DFT results

| Formula | Space group | Case | Functional | Result |
|---|---|---|---|---|
| Zr<sub>2</sub>TaGe<sub>2</sub> (zirconium tantalum germanide) | P4/mbm, No. 127 | (201) slab | r2SCAN+rVV10 | E<sub>vac</sub> − E<sub>F</sub> 4.27 eV |
| (010) monoclinic wolframite scandium niobate surface | - | slab: large | the study of adsorption in HSE06+D4 (starting from r2SCAN's structures) | adsorption energy E<sub>ads</sub> of NH<sub>3</sub> calculated using HSE06 with the D4 dispersion correction -1.18 eV |
| Zr-Ni-Ga compound Zr<sub>2</sub>NiGa<sub>3</sub> | P2/m, No. 10 | - | DFT-r2SCAN | calculated density 7.51 g/cm3; E<sub>coh</sub> 4.70 eV atom⁻¹; DOS at E<sub>F</sub> 0.597 per eV per atom |
| monetite (dicalcium phosphate) | P1, No. 1 | - | DFT-r2SCAN | calculated bandgap 6.22 eV |